Calculated properties

At the SevenNet-l3i5 (machine-learned potential) level, Co2 Ir1 Rh1 [P3m1] shows an elastic constant C44 of 97.87 GPa, a Poisson's ratio (Hill average) of 0.336, a longitudinal speed of sound in a polycrystal of 5.528 km/s, a transverse speed of sound in a polycrystal of 2.745 km/s and an elastic Debye temperature of 392.1 K. According to DFT (PBE), Cd1 La1 Li2 [Fm-3m] has an elastic constant C44 of 8.19 GPa, a Poisson's ratio (Hill average) of 0.376, a longitudinal speed of sound in a polycrystal of 3.042 km/s, a transverse speed of sound in a polycrystal of 1.355 km/s and an elastic Debye temperature of 159.2 K. According to DFT (PBEsol), Al1 As3 Ga3 Sb1 [P3m1] (remark: doubtful) has an elastic constant C44 of 28.46 GPa, a Poisson's ratio (Hill average) of 0.305, a Vickers hardness (empirical estimate) of 4.241 GPa, a longitudinal speed of sound in a polycrystal of 4.488 km/s, a transverse speed of sound in a polycrystal of 2.375 km/s and an elastic Debye temperature of 272.9 K. According to PET-OMat-S (machine-learned potential), Ag1 Cu1 Sn2 [P-6m2] has an elastic constant C44 of 27.08 GPa. According to PW91, Al1 As1 In1 Sb1 [P3m1] (remark: doubtful) has an elastic constant C44 of 20.44 GPa, a Poisson's ratio (Hill average) of 0.287, a Vickers hardness (empirical estimate) of 3.691 GPa, a longitudinal speed of sound in a polycrystal of 4.190 km/s, a transverse speed of sound in a polycrystal of 2.290 km/s and an elastic Debye temperature of 244.3 K. At the revPBE level, hexagonal-diamond germanium [P63/mmc] shows an elastic constant C44 of 33.49 GPa. According to SevenNet-l3i5 (machine-learned potential), Co2 Cu3 [R-3m] has an elastic constant C44 of 40.74 GPa, a Poisson's ratio (Hill average) of 0.380, a longitudinal speed of sound in a polycrystal of 5.279 km/s, a transverse speed of sound in a polycrystal of 2.321 km/s and an elastic Debye temperature of 345.5 K. At the MACE-MPA-0 (machine-learned potential) level, As1 Ge1 K1 O1 [R3m] (remark: doubtful: it relaxed to a cell whose proportions differ from the given one's by over 8%) shows an elastic constant C44 of 0.63 GPa and a Poisson's ratio (Hill average) of 0.372.